r²SCAN+rVV10 predicts that TiSiO<sub>4</sub> in P6<sub>3</sub>mc has a formation enthalpy of -3.09 eV/atom.
PET-OMAD-S (machine-learned potential) predicts that SnGeS3Se in Ima2 (-1.5% biaxial strain in the (001) plane) has a volume per atom of 21.3 Å^3/atom.
DFT-PBE gives Li8Ni2Ge3 in R-3c a magnetization M of 0.00 μB per atom.
SevenNet-l3i5 (machine-learned potential) gives Pt<sub>3</sub>PdZn<sub>4</sub> in Pmm2 (+1.5% (001) biaxial strain) a volume per atom of 15.0 Å^3/atom.
DFT-r2SCAN predicts that ordered Cd<sub>0.75</sub>Zn<sub>0.25</sub>Se in Pm (+1.6% uniaxial strain parallel to [100]) has an a-axis length of 7.076 Å, a cell length b of 4.219 Å, a c of 7.353 Å, a mass per unit volume of 5.436 g cm⁻³, a mean nearest-neighbor separation of 2.563 Å and a minimum first-shell distance around Zn of 2.471 Å.
DFT-PBEsol gives Ag in R-3m an a-axis length of 2.873 Å, a c of 21.05 Å, a mass per unit volume of 10.71 g cm⁻³, a mean nearest-neighbor separation of 2.866 Å and a d<sub>min</sub>(Ag–any atom) of 2.866 Å. In the lab, Ag (Fm-3m) shows a density of 10.5 g/cm³ (pure).
PET-OMat-S (machine-learned potential) predicts that ordered HgS<sub>0.875</sub>Se<sub>0.125</sub> in P3m1 has a bulk modulus B of 47 GPa.
DFT-PBE predicts that SiO<sub>2</sub> in Pna2<sub>1</sub> (-1.5% (001) biaxial strain) has an a-axis length of 5.056 Å, a cell length b of 7.003 Å, a c of 5.091 Å, a mass per unit volume of 2.214 g cm⁻³, a mean nearest-neighbor separation of 1.625 Å and a minimum first-shell distance around Si of 1.625 Å. As measured, unstrained SiO2 (α-tridymite) has a density of 2.27 g/cm³ (298 K).
DFT-r2SCAN predicts that InBAsSb in Pmm2 (at 4.5 GPa) has an a-axis length of 3.423 Å, a cell length b of 4.098 Å, a c of 6.113 Å, a mass per unit volume of 6.240 g cm⁻³, a mean nearest-neighbor separation of 2.261 Å and a minimum first-shell distance around In of 2.584 Å.
PBE0 gives Cu2ZnSnS3Se in P1 (P1 order with 42% unlike pairs) (remark: doubtful: it includes the strain energy of another functional's geometry) a relative energy vs. the P1 ordering with 50% heteroatomic pairs of 0.959 meV/atom.
DFT-PBEsol gives WC-type VN an average v<sub>F</sub> of 2.524 10⁵ m/s and a ΔE relative to the B1 phase of -206.2 meV/atom.
DFT-r2SCAN gives B<sub>3</sub>V<sub>3</sub>N<sub>8</sub> in P-6 (-1.5% uniaxial strain parallel to [1-100]) a volume per atom of 9.6 Å^3/atom.